DFT results

Within r²SCAN+SOC, the (0001) Ca<sub>2</sub>RuZn<sub>6</sub> surface (P-3m1, trigonal) (slab thickness = 5.8 Å) is found to have a work function of 3.85 eV.
Within HSE06, a freestanding sheet of PbAt<sub>2</sub> (R-3m, rhombohedral) (3-layer-thick film) is found to have an ionization energy of 6.11 eV.
A substitutional iodine impurity at the tellurium site in Y<sub>2</sub>Se<sub>2</sub>Te (Immm, orthorhombic) (substituted fraction x = 1/7) was studied in r²SCAN, where its substitution energy equals 0.45 eV.
The neutral palladium vacancy (site 1 of 3) in Y<sub>2</sub>Pd<sub>4</sub>ZnSi<sub>3</sub> (P-4m2, tetragonal) (30-atom supercell) was studied in PBEsol, where its density of states within about 0.4 eV of the Fermi level equals 0.514 states/eV per atom.
Within LDA, the neutral arsenic vacancy in H<sub>2</sub>MnAsO<sub>5</sub> (C2/c, monoclinic) (36-atom supercell) (remark: not the ground state) is found to have a net spin moment of the cell of 11 μB and a largest spin moment on one atom of 2.864 μB.
Within AM05, the (110) Ba<sub>2</sub>Hf<sub>3</sub>O<sub>8</sub> surface (C2/m, monoclinic) (slab thickness = 5.7 Å) is found to have an ionization energy of 4.55 eV.
A (110) film of AuZn2Ga (about 7 Å thick, with Ni for the outermost Au) was studied in WC, where its work function equals 4.42 eV.
Within rev-vdW-DF2, the (100) surface of Rh2O3 (Pbcn) (7.2 Å film) is found to have an electron affinity of 4.50 eV.
Within PBEsol, CoIrAl<sub>6</sub> (Cm, monoclinic) is found to have a density of states within about 0.4 eV of the Fermi level of 0.584 states/eV per atom, a spin polarisation near the Fermi level of -21.37 % and a largest spin moment on one atom of 1.133 μB.
Sr2Au4SnGe3 (P-4m2) was studied in r²SCAN, where its density of states within about 0.4 eV of the Fermi level equals 0.369 states/eV per atom.
Within r²SCAN, a neutral gallium-on-aluminum antisite defect in Ga<sub>2</sub>AlN<sub>3</sub> (C222<sub>1</sub>, orthorhombic) (48 atoms per supercell, pure elements as reference) is found to have a formation energy of 1.94 eV.
W<sub>3</sub>Mo<sub>2</sub>S<sub>6</sub>Se<sub>4</sub> (Cm, monoclinic) was studied in HISS, where its calculated smallest direct gap equals 2.244 eV and its hole mass (harmonic mean over directions) equals 0.678 m_e.